Computed values

[r²SCAN with HSE06 band edges] 3C-SiC(001) with a RhAs overlayer (remark: this method failed its lab check): electron Schottky barrier = 0.73 eV, hole Schottky barrier = 1.49 eV
[r²SCAN with HSE06 band edges] Ga2AsSb(110) with a LaPt5 overlayer (remark: this method failed its lab check): electron Schottky barrier = 0.25 eV, hole Schottky barrier = 0.16 eV
[r²SCAN+rVV10 with HSE06 band edges] Fe3Al2Si4(010) (Cmcm) deposited on BaTiO3(110) (P4mm) (remark: this method failed a lab check: a barrier's change between two metals on one substrate): electron Schottky barrier = 0.03 eV, hole Schottky barrier = 3.26 eV
[r²SCAN+rVV10 with HSE06 band edges] HfSiS(001) (P4/nmm) deposited on Cu2ZnSiS4(010) (Pmn21) (remark: this method failed a lab check: a barrier's change between two metals on one substrate): electron Schottky barrier = 1.52 eV, hole Schottky barrier = 1.18 eV